DFT results

According to harmonic transition-state theory on optB88-vdW//rev-vdW-DF2, the reaction Mo(CH2CHCHCH2)2* → Mo(CH2CHCHCH2)(CH2CHCCH2)* + H* on Mo(110) (remark: the same calculation in rev-vdW-DF2 missed its lab check on barriers; the barrier may be far too high, as the path may not begin at the reactant's lowest pose) has a log10 of the forward rate coefficient in s⁻¹ at 200 °C of 3.0, a log10 of the forward rate coefficient in s⁻¹ at 300 °C of 4.8, a log10 of the forward rate coefficient in s⁻¹ at 400 °C of 6.0 and a log10 of the backward rate constant in site⁻¹ s⁻¹ at 300 °C and unit coverages of 1.8.

According to harmonic transition-state theory on r²SCAN+rVV10//rev-vdW-DF2, the decomposition of surface-bound CCHCHCHCC to surface-bound CCHCCHCC and hydrogen adatom on Ru(10-15) (remark: the same calculation in rev-vdW-DF2 missed its lab check on barriers; the barrier may be far too high, as the path may not begin at the reactant's lowest pose) has a log10 of the forward rate coefficient in s⁻¹ at 200 °C of -0.4, a log10 of the forward rate coefficient in s⁻¹ at 300 °C of 2.0, a log10 of the forward rate coefficient in s⁻¹ at 400 °C of 3.7 and a log10 of the backward rate constant in site⁻¹ s⁻¹ at 300 °C and unit coverages of 3.8.